Computed values

With harmonic transition-state theory on RPBE//rev-vdW-DF2, we obtain for the reaction Mo(N(CH3)2)(NH)* → Mo(N(CH3)2)N* + H* on Mo/N-terminated β-Mo2N(001) a log10 of the forward rate constant in s⁻¹ at 200 °C of 1.6, a log10 of the forward rate constant in s⁻¹ at 300 °C of 3.6, a log10 of the forward rate constant in s⁻¹ at 400 °C of 5.0 and a common logarithm of the rate constant of the back reaction in s⁻¹ per site, at 300 °C and unit coverages of 3.8.
Calculations on the dissociation of adsorbed CH3CH(CH3)CH2C(CH3)CH3 into adsorbed CH3CH(CH3)CHC(CH3)CH3 and H on Ru(10-11) with rev-vdW-DF2 (remark: not checked against measurements) yield a reaction energy for separately adsorbed reactants and products of -0.65 eV.